First-principles data

Calculations on MoZrW2Te8 (Pm) with PBE+D3(BJ) yield a formation energy of -0.25 eV per atom.

With PBE+D3(BJ), we obtain for a sheet of β-InSe (P63/mmc) (1 layer) a formation energy of -0.42 eV per atom.

With PBE, we obtain for CdO (Fm-3m) a formation energy of -0.99 eV per atom. In the lab, it shows a formation enthalpy of -61 kcal/mol, or -1.32 eV/atom (NaCl structure).

With LDA, we obtain for Cu2Sn4CdCaO8 (I4mm) (remark: doubtful: it includes the strain energy of another functional's geometry) a formation energy of -1.49 eV per atom.

With PBE+D3(BJ), we obtain for a sheet of Ta2Se5 (Pmmn) (1 layer) a formation energy of -0.24 eV per atom.

Calculations on ordered Ge0.5Si0.5O2 (Cmmm) with r2SCAN (remark: doubtful: it includes the strain energy of another functional's geometry) yield a formation energy of -2.35 eV per atom.

Calculations on GeBiSbTe4 (R3m) with r2SCAN (remark: doubtful: it includes the strain energy of another functional's geometry) yield a formation energy of -0.13 eV per atom.

Calculations on Mg2CdZn3O6 (P31m) with SevenNet-0 (machine-learned potential) yield a formation energy of -1.79 eV per atom.

With PBEsol+D3(BJ), we obtain for CuPt-ordered GaP0.5As0.5 (R3m) (remark: doubtful: it includes the strain energy of another functional's geometry) a formation energy of -0.31 eV per atom.

Calculations on Rh2SbSe8 (P-1) with PBEsol yield a formation energy of -0.28 eV per atom.

Calculations on NbTaSc2O8 (I-4) with PBEsol (remark: doubtful: it includes the strain energy of another functional's geometry) yield a formation energy of -3.20 eV per atom.

With TPSS, we obtain for a sheet of SnZrS4 (P2/m) (1-layer) (remark: doubtful: it includes the strain energy of another functional's geometry) a formation energy of -0.96 eV per atom.

Calculations on Au2PtIr (P-6m2) with PBE (remark: doubtful: it includes the strain energy of another functional's geometry) yield a formation energy of 0.30 eV per atom.

With SevenNet-0 (machine-learned potential), we obtain for Ge4SnSiN8 (P1) a formation energy of -0.14 eV per atom.

With MACE-MPA-0 (machine-learned potential), we obtain for SnZr2Hf3O2 (C2) a formation energy of -1.41 eV per atom.

Calculations on low quartz (silicon(IV) oxide) with BLYP (remark: doubtful: it includes the strain energy of another functional's geometry) yield a formation energy of -2.88 eV per atom. When it is measured, the formation enthalpy is -217 kcal/mol (α-quartz).